DFT results

Calculations on gaseous PdCl2⁺ (quartet, cation of: palladium dichloride) with ωB97X-D3(BJ) yield a centre-to-ligand Pd–Cl distance of 2.186 Å and a bond angle ∠(Cl–Pd–Cl) of 180 °.